Calculated properties

TiRu3P2 (space group Pmc2_1, No. 26), (010)-oriented surface, film thickness 13.6 Å by DFT (PBEsol) => γ_surf 2.53 J m⁻²
ZrTi2NiSi4 (space group Pm, No. 6) by DFT (r2SCAN) => formation energy from the elements -0.59 eV per atom
Se2S (space group P1, No. 1), neutral V(Se) (site 2 of 4), 36-atom host supercell, S-rich regime by rev-vdW-DF2 => formation enthalpy 0.51 eV
Pr2NBi (space group P4/nmm, No. 129), (100)-oriented surface, film thickness 4.6 Å by EV93 => highest spin moment of any atom 1.937 Bohr magnetons
Nb5Si2P (space group Fmmm, No. 69), As(P), 1 out of 4 by DFT (r2SCAN) => density of states within about 0.4 eV of the Fermi energy 0.489 states/eV per atom
ordered SnS0.25Se1.75 (space group Cm, No. 8), two-dimensional structure, thickness 1 layer by r2SCAN-L (remark: doubtful: it includes the strain energy of another functional's geometry) => formation energy from the elements -0.40 eV per atom
LaScNi2Sn2 (space group C2/m, No. 12), neutral C(i), simulation box of 24 atoms by DFT (PBEsol) => density of states within about 0.4 eV of the Fermi energy 0.597 states/eV per atom
Hf2TiNi2 (space group Immm, No. 71) by DFT (r2SCAN) => formation energy from the elements -0.33 eV per atom
SrAu2ZnGa (space group I-4m2, No. 119), (100)-oriented surface, film thickness 10.7 Å by DFT (r2SCAN) => work function 3.60 eV
InGaAl2N4 (space group I-42m), neutral In vacancy, 40-atom cell by hybrid DFT (HSE06) => mean outward relaxation of the nearest neighbours around the defect 0.088 Å, largest displacement magnitude among host-lattice atoms 0.088 Å
KSrBi (space group P4/nmm, No. 129) by DFT (r2SCAN) => c44 3.52 GPa, Poisson's ratio (Voigt–Reuss–Hill average) 0.315, polycrystalline longitudinal sound velocity 2.420 km s⁻¹, polycrystalline transverse sound velocity 1.257 km s⁻¹, Debye temperature ΘD from the average sound velocity 116.8 K
ordered Mg0.5Hg0.5Se (space group Cm, No. 8), (010)-oriented surface, film thickness 8.6 Å by hybrid DFT (HSE06) => theoretical energy gap 2.31 eV
In3ScO6 (space group R-3, No. 148) by hybrid DFT (HSE06) => lattice parameter a 9.097 Å, lattice parameter c 10.74 Å, ρ_calc 6.280 g/cm^3, average nearest-neighbor distance ⟨dNN⟩ 2.107 Å, average distance from In to its 6 nearest neighbors 2.200 Å
Mg3Y4Ir (space group P4/mmm, No. 123), neutral V(Ir), simulation box of 32 atoms by DFT (r2SCAN) => mean outward relaxation of the nearest neighbours around the defect 0.033 Å, largest displacement magnitude among host-lattice atoms 0.039 Å
Zr8Si (space group I4/mmm, No. 139), (001)-oriented surface, film thickness 6.3 Å by DFT (r2SCAN) => theoretical energy gap 0.00 eV
La2Au2Al (space group P4/mbm, No. 127), (101)-oriented surface, film thickness 10.8 Å by vdW-DF3-opt1 => density of states within about 0.2 eV of the Fermi energy 0.739 states/eV per atom
Hf3Zr6Ti3Fe2Se4 (space group P31m, No. 157) by PET-OMat-S (machine-learned potential) => Debye temperature ΘD from the average sound velocity 332.2 K
Sc2MnNi3 (space group P6_3/mmc, No. 194) by SCAN+rVV10 (remark: doubtful) => volume 13.9 Å³/atom
TiIrCuAl (space group F-43m) by rMS-RPBEl => density of states within about 0.2 eV of the Fermi energy 0.763 states/eV per atom, avg. Fermi velocity vF 3.020 10⁵ m/s
HfZr6In (space group P-6m2, No. 187), Ta(Zr) (site 1 of 2), 16.7% Ta doping by revTPSS => density of states within about 0.4 eV of the Fermi energy 1.038 states/eV per atom
RuFeSi (space group Cmcm) by DFT (PBEsol) => lattice parameter a 3.803 Å, unit-cell parameter b 8.146 Å, lattice parameter c 4.648 Å
Nb4CrN5 (space group I4/m, No. 87), (110)-oriented surface, film thickness 9.7 Å by DFT (PBEsol) => density of states within about 0.2 eV of the Fermi energy 0.507 states/eV per atom, electron spin polarization in an energy window around EF 2.55 %, highest spin moment of any atom 1.516 Bohr magnetons
V2W6CN7 (space group P3m1, No. 156), S(N) (site 3 of 7), 14.3% S doping by DFT-LDA => density of states within about 0.4 eV of the Fermi energy 0.442 states/eV per atom
Fr2TeS2 (space group Cmc2_1, No. 36), (110)-oriented surface, film thickness 6.4 Å by hybrid DFT (HSE06) => γ_surf 0.12 J m⁻²
Cd4Zn4Se7Te (space group P3m1, No. 156), Sb(Se) (site 7 of 7), 4.76% Sb doping by optPBE-vdW (remark: doubtful) => net μ_spin per cell 0.112 Bohr magnetons, highest spin moment of any atom 0.022 Bohr magnetons
KPrTe4 (space group P4/nbm, No. 125), (100)-oriented surface, film thickness 10.2 Å by DFT (PBEsol) => magnetic moment 0.33 μB/atom
CaF2-type platinum dialuminide, Mo(Pt), 1 out of 16 by r2SCAN+SOC => energy of substitution 4.66 eV
WTiO4 (space group I-4m2, No. 119) by TM => formation energy from the elements -2.39 eV per atom
stannite Cu2HgSiTe4 (space group I-42m), W substituting for Hg, 1 in 4 by r2SCAN+D3(BJ)-ATM => energy of substitution 3.37 eV
YGaSe2 (space group R-3m, No. 166), (11-20)-oriented surface, film thickness 6.0 Å by hybrid DFT (HSE06) => theoretical energy gap 1.05 eV
VPd (space group Pnma, No. 62), (100)-oriented surface, film thickness 13.8 Å by DFT (PBEsol) (remark: doubtful) => γ_surf 2.19 J m⁻²
Cd6HgSe3Te4 (space group Imm2, No. 44), Sb(Te) (site 1 of 4), 1 out of 8 by vdW-DF2 (remark: doubtful: it includes the strain energy of another functional's geometry) => energy of substitution 1.39 eV